DFT results

We ran hybrid DFT (HSE06) on GdSbTe (space group #129) and found that its calculated electronic band gap is 0.00 eV. We ran DFT (r2SCAN) on the Ta-Cu-Zn compound TaCu2Zn (space group #99) and found that its plasma energy ħω_p is 6.22 eV, its rms Fermi velocity ⟨v_F²⟩^(1/2) is 6.43 ×10⁵ m/s, its ρλ is 8.44 ×10⁻¹⁶ Ω m², its plasma frequency along the direction where it is lowest is 5.85 eV, its plasma frequency along the direction where it is highest is 6.40 eV and its resistivity–mean free path product along the best axis is 7.91 ×10⁻¹⁶ Ω m².